Computed values

Task: estimate the r2SCAN result for GeMoO4 (space group P-421m).
Answer: largest site-resolved magnetic moment 0.53 Bohr magnetons, magnetization 0.00 T, unsigned degree of spin polarisation at EF 39 % and FM stabilisation energy against the most favourable competing order -37 meV per magnetic atom

Q: What does r2SCAN give for Li2GeIrO6 (space group Pnn2)?
A: The largest site-resolved magnetic moment is 1.02 Bohr magnetons, the magnetization is 0.00 T and the FM stabilisation energy against the most favourable competing order is -83.1 meV per magnetic atom.

Q: What does r2SCAN+U give for Na2Fe2Al2Mo3O16 (space group R3m)?
A: The largest site-resolved magnetic moment is 3.83 Bohr magnetons, the magnetization is 0.00 T and the FM stabilisation energy against the most favourable competing order is -232.9 meV per magnetic atom.

Q: What does r2SCAN+U+rVV10 give for Cs3MnBr5 (space group I4/mcm) (remark: the magnetic order is undecided)?
A: The largest site-resolved magnetic moment is 4.40 Bohr magnetons, the magnetization is 0.17 T and the FM stabilisation energy against the most favourable competing order is 0.0 meV per magnetic atom.